First-principles data

We ran sX-LDA on orthorhombic Ca4Ta4SO13 [No. 25] (middle pair) (remark: doubtful: it includes the strain energy of another functional's geometry) and found that its interaction energy of the pair (negative for attraction) is -2.305 eV.
We ran HISS+SOC on a (110)-oriented film of BeGeN2 (about 7 Å thick (on the ordered crystal's own axes), with Ca for the outermost Be) and found that its ionization energy is 3.68 eV.
We ran PBEsol on Ca2Au8Sn [P-1] and found that its lattice constant a is 4.977 Å, its lattice constant b is 5.663 Å and its lattice constant c is 8.435 Å.
When tetragonal SrScPt2Zn [No. 119] is calculated with PBEsol, the density of states within about 0.4 eV of the Fermi level is 0.536 states/eV per atom.
When a (10-11)-oriented surface of hexagonal HfB2 (19.2 Å film) is calculated with r2SCAN+SOC (remark: doubtful: it includes the strain energy of another functional's geometry), the surface energy is 3.05 J/m2.
We ran MS0 on neutral interstitial lanthanum in monoclinic SrLa3Al8 [No. 8] (36-atom cell) and found that its density of states within about 0.4 eV of the Fermi level is 0.494 states/eV per atom.
When hexagonal SrPdP [No. 187] is calculated with r2SCAN+D3(BJ)-ATM+SOC, the density of states within about 0.2 eV of the Fermi level is 0.433 states/eV per atom and the mean Fermi velocity is 6.176 10⁵ m/s.
When a (100)-oriented surface of orthorhombic RbAuS2 [No. 63] (14.2 Å film) is calculated with mBEEF, the ionization energy is 4.66 eV.
When a (10-10)-oriented surface of hexagonal Sr2LaAg6 [No. 191] (21.3 Å film) is calculated with HSE06 (remark: doubtful), the density of states within about 0.2 eV of the Fermi level is 0.428 states/eV per atom.
We ran PBEsol on Zr substituting for Sr in Sr2CaInN [P4/mmm] (1 in 16) (remark: doubtful) and found that its substitution energy is -1.39 eV.
When a neutral oxygen interstitial defect in tetragonal Ta2Nb [No. 139] (27-atom cell) is calculated with BEEF-vdW, the density of states within about 0.4 eV of the Fermi level is 1.152 states/eV per atom.
When the (010) surface of Hf2Mo3Ge4 [P21/c] (10.2 Å film) is calculated with PBEsol, the density of states within about 0.2 eV of the Fermi level is 0.589 states/eV per atom.